formula, space group, case, method, remark, surface formation energy [J/m²]
NaScSTe(11-20), R3m, t_film = 6.0 Å, MS2, doubtful: it includes the strain energy of another functional's geometry, 0.70
ordered Hf0.5Ti0.5Si(010), Pmc21, t_film = 10.3 Å, DFT (PBE), -, 2.35
cobalt platinum nickel silicide (CoPt2NiSi2), R3m, "(11-20) facet, t_film = 3.8 Å", PET-OMat-S (machine-learned potential), -, 1.69
Mn-Cu-Sn compound Mn2CuSn, Ama2, "(100) facet, t_film = 8.6 Å", rev-vdW-DF2, doubtful: it includes the strain energy of another functional's geometry, 1.43